| crystal | space group | functional | ratio of absorption cross-section to particle volume for a small sphere suspended in water at wavelengths of 400 to 700 nm [μm²/μm³] | ratio of absorption cross-section to particle volume for a small sphere suspended in water at wavelengths of 700 to 1350 nm [μm²/μm³] |
|---|---|---|---|---|
| Ba$_2$Pt$_3$CuSn$_4$ | No. 115 | r²SCAN | 28 | 6.1 |
| VW$_2$ | No. 69 | r²SCAN | 11 | 4.3 |